DFT results

1. BaAu$_2$GaGe (barium gold gallium germanide) (space group I-4m2, no. 119), ε$_{biax}$ = -2.25% in the (110) plane: SevenNet-0 (machine-learned potential) volume 23.7 Å³/atom